| Crystal | Space group | Case | Functional | Remark | Result | lab value |
|---|---|---|---|---|---|---|
| In3SrKP4 | P-43m | - | r²SCAN+D3(BJ) | doubtful | hole eff. mass (directional harmonic avg.) 3.972 m_e | - |
| Ga2AlAs3 | P3m1 | -0.75% biaxial strain in the (0001) plane | rSCAN | - | hole eff. mass (directional harmonic avg.) 0.172 m_e | - |
| La2SbF2Cl | P4mm | - | r²SCAN | doubtful | hole eff. mass (directional harmonic avg.) 0.303 m_e | - |
| Hf3Si3N8 | Imm2 | 8 GPa | GGA-PBEsol | doubtful | hole eff. mass (directional harmonic avg.) 2.420 m_e | - |
| Ba2ZnWO6 | Fm-3m | +1.2% uniaxial strain along [110] | GGA-PBEsol | doubtful | hole eff. mass (directional harmonic avg.) 0.780 m_e | - |
| HgClI | P-4m2 | - | LAK | doubtful | hole eff. mass (directional harmonic avg.) 0.632 m_e | - |
| AlAuF4 | Cmmm | - | MS2 | doubtful | hole eff. mass (directional harmonic avg.) 1.720 m_e | - |
| 14H-SiC | - | under biaxial strain of +1.6% in the (0001) plane, other dimensions fixed | PBE+D3(BJ) | - | hole eff. mass (directional harmonic avg.) 0.504 m_e | unstrained SiC (α, P63mc): hole mass = 1 m_e (weighted average) |
| Sn3GeSi2N8 | Pm | +0.75% [010] uniaxial strain | GGA-PBE | doubtful | hole eff. mass (directional harmonic avg.) 1.665 m_e | - |
| AlB7N8 | Fmm2 | - | r²SCAN+rVV10 | doubtful | hole eff. mass (directional harmonic avg.) 1.297 m_e | - |
| In3Al2P3As2 | Cm | -0.75% biaxial strain in the (001) plane | GGA-PBEsol | doubtful | hole eff. mass (directional harmonic avg.) 0.183 m_e | - |
| ordered Sc0.8In0.2N | R-3m | - | optB86b-vdW | - | hole eff. mass (directional harmonic avg.) 0.397 m_e | - |
| ZrSi5N8 | Pm | - | GGA-PBE | - | hole eff. mass (directional harmonic avg.) 1.168 m_e | - |
| AlB4P5 | Cm | - | GFN1-xTB (tight binding) | - | hole eff. mass (directional harmonic avg.) 0.262 m_e | - |
| Mo4S3Se4Te | Cm | uniaxially strained by +1.6% along [010], zero transverse strain | PBE+D3(BJ) | - | hole eff. mass (directional harmonic avg.) 0.931 m_e; E_strained − E_unstrained 2.667 meV per atom; uniaxial tensile stress (negative in compression) 2.893 GPa | - |
| ordered In0.5Ga0.5P | Cm | +1.5% [100] uniaxial strain | r²SCAN+D4 | - | hole eff. mass (directional harmonic avg.) 0.225 m_e | - |
| CaSrTi2O6 | P4mm | - | GGA-PBEsol | doubtful | hole eff. mass (directional harmonic avg.) 1.445 m_e | - |
| ordered W0.5Mo0.5Se2 | P-6m2 | biaxially strained by +2.4% in the (0001) plane | GFN1-xTB (tight binding) | - | hole eff. mass (directional harmonic avg.) 0.589 m_e; E_strained − E_unstrained 11.81 meV per atom; mean in-plane stress σ_∥ (positive = tensile) 3.925 GPa | - |
| CdS | P63mc | +1% biaxial strain in the (10-10) plane | GGA-PBE | - | hole eff. mass (directional harmonic avg.) 0.318 m_e; E_strained − E_unstrained 1.020 meV per atom; mean in-plane stress σ_∥ (positive = tensile) 0.775 GPa | unstrained CdS (phase not stated): hole mass = 0.8 m_e (weighted average) |
| Zr2CaBaO6 | Imm2 | cell parameters taken from BaCaTi2O6 | GGA-PBEsol | doubtful | hole eff. mass (directional harmonic avg.) 1.091 m_e | - |
| HfAl2PbO6 | Imm2 | - | GGA-PBE | - | hole eff. mass (directional harmonic avg.) 1.296 m_e | - |
| Sc2GeHfO7 | Cm | - | GGA-PBEsol | doubtful | hole eff. mass (directional harmonic avg.) 3.181 m_e | - |
| GeSiN2O | P21 | - | GGA-PBE | doubtful | hole eff. mass (directional harmonic avg.) 7.551 m_e | - |
| Zn2CdMgTe4 | Pm | biaxially strained by -2.25% in the (001) plane | GGA-PBE | - | hole eff. mass (directional harmonic avg.) 0.234 m_e; E_strained − E_unstrained 7.385 meV per atom; mean in-plane stress σ_∥ (positive = tensile) -1.582 GPa | - |